With GLLB-SC, we obtain for ZrSi₅C₆ in P3m1, no. 156 an average electron effective mass of 0.45 m0. Calculations on ordered MoS₁.₂₅Se₀.₇₅ in P3m1, no. 156 (biaxially strained by +1% in the (0001) plane) with PBE+D3(BJ) yield an average electron effective mass of 0.62 m0.